Calculations on orthorhombic ScCoSn4 intermetallic (Fmmm, #69) with DFT (r2SCAN) yield a cell parameter a of 9.037 Å, a cell length b of 9.037 Å and a c-axis length of 12.75 Å. With DFT (r2SCAN), we obtain for cubic ZrTiMoIr intermetallic (F-43m, #216) a cell parameter a of 6.411 Å. With DFT (r2SCAN), we obtain for a fluorine dopant on a nitrogen site in NbO-type molybdenum mononitride (1 in 12) a cell parameter a of 4.113 Å, a ⟨dNN⟩ (dopant site, 4-fold coordination) of 2.244 Å and a per-atom volume change ΔV/V0 of 1.386 %. With DFT-PBEsol, we obtain for a gallium dopant on a silicon site (site 3 of 3) in tetragonal strontium manganese platinum silicide Sr2MnPt3Si4 (P-4m2, #115) (6.25% Ga) a cell parameter a of 4.208 Å, a c-axis length of 10.12 Å, a ⟨dNN⟩ (dopant site, 5-fold coordination) of 2.568 Å and a per-atom volume change ΔV/V0 of 0.574 %. Calculations on a scandium dopant on an iridium site in trigonal iridium germanide IrGe4 (P3121, #152) (16.7% Sc) with DFT (r2SCAN) yield a cell parameter a of 6.229 Å, a c-axis length of 8.066 Å, a ⟨dNN⟩ (dopant site, 8-fold coordination) of 2.804 Å and a per-atom volume change ΔV/V0 of 2.882 %. With DFT (r2SCAN), we obtain for a tantalum dopant on a vanadium site in orthorhombic lutetium orthovanadate (LuVO4) (Cmcm, #63) (1 in 6) a cell parameter a of 5.823 Å, a cell length b of 8.634 Å, a c-axis length of 6.916 Å, a ⟨dNN⟩ (dopant site, 4-fold coordination) of 1.848 Å and a per-atom volume change ΔV/V0 of 1.370 %. With DFT (r2SCAN), we obtain for rhombohedral HgZn3SeTe3 (R3m, #160) a cell parameter a of 4.320 Å and a c-axis length of 85.24 Å. With DFT (r2SCAN), we obtain for NaPoSe2 (I41/amd) a cell parameter a of 6.027 Å and a c-axis length of 11.91 Å. Calculations on a lead dopant on a silicon site (9-fold site) in rhombohedral scandium rhodium silicide ScRh3Si7 (R-3c, #167) (1 in 28) with DFT (r2SCAN) yield a cell parameter a of 7.595 Å, a c-axis length of 19.68 Å, a ⟨dNN⟩ (dopant site, 9-fold coordination) of 2.755 Å and a per-atom volume change ΔV/V0 of 2.080 %. Calculations on a carbon dopant on a phosphorus site in orthorhombic AgCu2PS4 (Pmn21, #31) (12.5% C) with DFT (r2SCAN) yield a cell parameter a of 7.595 Å, a cell length b of 6.226 Å, a c-axis length of 6.158 Å, a ⟨dNN⟩ (dopant site, 4-fold coordination) of 1.862 Å and a per-atom volume change ΔV/V0 of -1.430 %. Calculations on Au substituting for Zn in CrPd6Zn (Pmmm) (1 in 4) with DFT-PBEsol yield a cell parameter a of 3.853 Å, a cell length b of 3.855 Å, a c-axis length of 7.701 Å, a ⟨dNN⟩ (dopant site, 12-fold coordination) of 2.773 Å and a per-atom volume change ΔV/V0 of 0.899 %. With DFT (r2SCAN), we obtain for a lithium dopant on a zinc site (8-fold site) in monoclinic Ca3Zn4 intermetallic (C2/m, #12) (1 in 20) a cell parameter a of 5.974 Å, a cell length b of 19.28 Å, a c-axis length of 4.022 Å, a ⟨dNN⟩ (dopant site, 2-fold coordination) of 2.648 Å and a per-atom volume change ΔV/V0 of 1.122 %. Calculations on orthorhombic TiSiC2 (Pmc21, #26) with DFT (r2SCAN) yield a cell parameter a of 3.233 Å, a cell length b of 5.871 Å and a c-axis length of 4.821 Å. Calculations on triclinic Ca2Zn2Bi3 intermetallic (P-1, #2) with DFT (r2SCAN) yield a cell parameter a of 4.611 Å, a cell length b of 8.776 Å and a c-axis length of 10.43 Å. With DFT (r2SCAN), we obtain for triclinic MgAg2Al2 intermetallic (P-1, #2) a cell parameter a of 3.006 Å, a cell length b of 4.481 Å, a c-axis length of 6.952 Å, a mass per unit volume of 5.619 g cm⁻³, an average distance from each atom to its closest neighbor of 2.724 Å and an average bond length from Ag to its 11 closest atoms of 2.876 Å. Calculations on an iron dopant on a nickel site in hexagonal niobium nickel boride NbNiB (P-62m, #189) (1 in 9) with DFT (r2SCAN) yield a cell parameter a of 5.912 Å, a c-axis length of 3.280 Å, a ⟨dNN⟩ (dopant site, 12-fold coordination) of 2.489 Å and a per-atom volume change ΔV/V0 of 0.226 %. With DFT-PBEsol, we obtain for a platinum dopant on a rhodium site (site 1 of 3) in orthorhombic strontium rhodium copper antimonide Sr2Rh4CuSb3 (C222, #21) (1 in 12) a cell parameter a of 6.135 Å, a cell length b of 6.121 Å, a c-axis length of 10.90 Å, a ⟨dNN⟩ (dopant site, 4-fold coordination) of 2.665 Å and a per-atom volume change ΔV/V0 of 0.340 %. Calculations on CuAu2Sn4 (P-1) with DFT (r2SCAN) yield a cell parameter a of 4.211 Å, a cell length b of 7.022 Å, a c-axis length of 6.708 Å, a mass per unit volume of 9.818 g cm⁻³, an average distance from each atom to its closest neighbor of 2.698 Å and an average bond length from Cu to its 8 closest atoms of 2.705 Å. Calculations on a germanium dopant on a gallium site (site 2 of 2) in orthorhombic indium gallium aluminum antimonide InGaAl2Sb4 (Amm2, #38) (1 in 4) with DFT (r2SCAN) yield a cell parameter a of 4.451 Å, a cell length b of 8.879 Å, a c-axis length of 24.97 Å, a ⟨dNN⟩ (dopant site, 4-fold coordination) of 2.739 Å and a per-atom volume change ΔV/V0 of 0.720 %. With hybrid DFT (HSE06), we obtain for Cl substituting for N in SiN2 (Pa-3) (1 in 16) a cell parameter a of 4.517 Å, a mean nearest-neighbor distance dNN of the dopant site of 2.028 Å and a per-atom volume change ΔV/V0 of 6.800 %. With hybrid DFT (HSE06), we obtain for orthorhombic Al2PAs (Pmn21, #31) a cell parameter a of 3.932 Å, a cell length b of 13.62 Å, a c-axis length of 6.458 Å, a mass per unit volume of 3.069 g cm⁻³, an average distance from each atom to its closest neighbor of 2.390 Å and a separation of the closest pair of atoms of 2.369 Å. Calculations on Co2Al3 (P-3m1) with DFT (r2SCAN) yield a cell parameter a of 3.987 Å, a c-axis length of 4.837 Å, a mass per unit volume of 4.959 g cm⁻³, an average distance from each atom to its closest neighbor of 2.403 Å and an average bond length from Co to its 11 closest atoms of 2.514 Å. With DFT (r2SCAN), we obtain for Zr substituting for Hf (next to 6 C) in Hf4NbC4N (R-3m) (1 in 16) a cell parameter a of 3.249 Å, a c-axis length of 39.67 Å, a ⟨dNN⟩ (dopant site, 6-fold coordination) of 2.332 Å and a per-atom volume change ΔV/V0 of 0.237 %. With DFT-PBEsol, we obtain for CrIrAl2 (Fm-3m) a cell parameter a of 5.988 Å, a mass per unit volume of 9.223 g cm⁻³, an average distance from each atom to its closest neighbor of 2.593 Å and a separation of the closest pair of atoms of 2.593 Å. With r2SCAN+D3(BJ), we obtain for an aluminum dopant on a tin site in trigonal hafnium zirconium tin selenide Hf2ZrSnSe8 (P3m1, #156) (1 in 4) a cell parameter a of 3.763 Å, a c-axis length of 24.68 Å, a ⟨dNN⟩ (dopant site, 6-fold coordination) of 2.591 Å and a per-atom volume change ΔV/V0 of -1.576 %. Calculations on Ti4AuN3 (P63/mmc) with DFT (r2SCAN) yield a cell parameter a of 3.000 Å and a c-axis length of 23.37 Å. Calculations on a sulfur dopant on a tellurium site in tetragonal Al2Se2Te (I41md, #109) (1 in 8) with hybrid DFT (HSE06) yield a cell parameter a of 7.275 Å, a c-axis length of 10.89 Å, a ⟨dNN⟩ (dopant site, 2-fold coordination) of 2.213 Å and a per-atom volume change ΔV/V0 of -0.678 %. With DFT (r2SCAN), we obtain for a tantalum dopant on a molybdenum site in triclinic titanium tungsten molybdenum carbide Ti2WMoC3 (P1, #1) (1 in 4) a cell parameter a of 3.050 Å, a cell length b of 5.264 Å, a c-axis length of 5.268 Å, a ⟨dNN⟩ (dopant site, 4-fold coordination) of 2.143 Å and a per-atom volume change ΔV/V0 of 0.620 %. With DFT (r2SCAN), we obtain for MnFe9CoPt (P4mm) a cell parameter a of 4.090 Å and a c-axis length of 8.778 Å. Calculations on a zirconium dopant on a gold site in β-Ti3Au (25% Zr) with DFT (r2SCAN) yield a cell parameter a of 5.134 Å, a ⟨dNN⟩ (dopant site, 12-fold coordination) of 2.902 Å and a per-atom volume change ΔV/V0 of 2.744 %. Calculations on palladium (Pd) with DFT (r2SCAN) yield a cell parameter a of 3.908 Å, a mass per unit volume of 11.84 g cm⁻³, an average distance from each atom to its closest neighbor of 2.764 Å and a separation of the closest pair of atoms of 2.764 Å. When Pd (Fm-3m) is measured, a = 3.89 Å (fcc) and the density is 12 g/cm³ (at STP). With DFT (r2SCAN), we obtain for a tungsten dopant on an indium site in hexagonal InGaO3 (1 in 8) a cell parameter a of 3.323 Å, a c-axis length of 12.02 Å, a ⟨dNN⟩ (dopant site, 6-fold coordination) of 2.114 Å and a per-atom volume change ΔV/V0 of -0.112 %.